Simulation summary

formula & symmetry & system & method & remark & result \\
\hline
alpha-quartz SiO$_2$ & - & (As$_{Si}$–As$_{Si}$) defect complex, charge +1, spin 1/2, about C1 symmetry, nucleus: O with 2 As at 1.68 to 2.00 Å, 2.0 Å from the atom with the most spin & HSE06 hybrid DFT & this charge is never the stable one & a$_{iso}$(¹⁷O) -147 MHz; anisotropic part b of the ¹⁷O hyperfine interaction (A∥ = a$_{iso}$ + 2b) -42.6 MHz; C$_Q$(¹⁷O) -8.39 MHz; quadrupole asymmetry parameter 0.81; atomic spin population (Voronoi partitioning) 0.256 electrons; l = 0 projected spin population in the atom's PAW sphere 0.018 electrons \\
monoclinic HfO2 & P21/c & Co on Hf's site, charge 0, spin 5/2, about C1 symmetry, nucleus: O with 2 Hf at 2.01 to 2.02 Å and 1 Co at 2.06 Å, 2.06 Å from the atom with the most spin & PBEsol on HSE06 geometries & a lower, rearranged state exists & a$_{iso}$(¹⁷O) -10.0 MHz; anisotropic part b of the ¹⁷O hyperfine interaction (A∥ = a$_{iso}$ + 2b) -5.32 MHz; C$_Q$(¹⁷O) -2.42 MHz; atomic spin population (Voronoi partitioning) 0.166 electrons \\
α-Al2O3 & R-3c & Mg on Al's site next to a vacancy of O, charge 0, spin 1/2, about C1 symmetry, nucleus: O with 4 Al at 1.85 to 2.00 Å, 1.96 Å from the atom with the most spin & r²SCAN on HSE06 geometries & in a test radical the isotropic part was over 25% off the all-electron value & a$_{iso}$(¹⁷O) -38.6 MHz; anisotropic part b of the ¹⁷O hyperfine interaction (A∥ = a$_{iso}$ + 2b) -6.03 MHz \\
rutile TiO$_2$ & P4$_2$/mnm & Fe$_{Ti}$ defect, charge 0, spin 2, about D2h symmetry, nucleus: O with 1 Fe at 1.87 Å and 2 Ti at 1.94 to 2.07 Å, 1.87 Å from the atom with the most spin, mean of 4 alike & PBEsol on HSE06 geometries & - & a$_{iso}$(¹⁷O) -3.69 MHz; anisotropic part b of the ¹⁷O hyperfine interaction (A∥ = a$_{iso}$ + 2b) 2.93 MHz; C$_Q$(¹⁷O) -3.67 MHz; atomic spin population (Voronoi partitioning) 0.109 electrons \\